DFT results

| compound | symmetry | system | functional | remark | defect formation energy [eV] |
|---|---|---|---|---|---|
| lutetium trifluoride (LuF₃) | Pm3̄m | neutral native Lu interstitial (Luᵢ), supercell size: 32 atoms, chemical potential limit: Lu-rich | PET-OMat-S (machine-learned potential) | - | 4.03 |
| B₄P₂AsSb | P4̄m2 | neutral B-on-P antisite defect (B_P), vs. pure elements, 32 atoms/cell | PET-OMat-S (machine-learned potential) | - | 2.44 |
| Cs₂Pt₃Te₄ | Fmmm | neutral Pt vacancy (V_Pt) (site 1 of 2), vs. pure elements, 36 atoms/cell | r²SCAN+D3(BJ)-ATM | doubtful: it includes the strain energy of another functional's geometry | 1.75 |
| Ge4SeTe3 | Cm | neutral Te vacancy (site 2 of 2), 24-atom cell, from the pure elements | WC | doubtful: it includes the strain energy of another functional's geometry | 2.46 |